Computed values

Formula	Symmetry	Theory	Energy above hull [meV/atom]	Cohesive energy [eV/atom]	Density [g/cm³]	Formation energy with spin-orbit coupling [eV/atom]
Rb2Tl3I5	C2/m	r²SCAN+rVV10	48	2.67	5.25	-1.017
SrBiGaS4	P21/m	r²SCAN+rVV10	80	3.97	4.83	-1.090
K(IF5)2(HF2)	I4/mcm	r2SCAN meta-GGA	0.0	2.90	3.40	-1.876
Ba5Bi3F	I4/mcm	r²SCAN+rVV10	0.0	3.90	6.27	-1.702